First-principles data

Task: estimate the r²SCAN result for interstitial F in TiTaN2 (I41/amd) (most stable site, F next to 1 Ti and 2 Ta and 4 N, host N displaced off the lattice sites) (remark: the real crystal is probably full of vacancies, unlike this ideal one).
Answer: minimum F-Ti distance 2.04 Å, minimum F-Ta distance 2.11 Å, minimum F-N distance 2.16 Å and F–vacancy distance (vacancy on the nearest ideal N site) 0.74 Å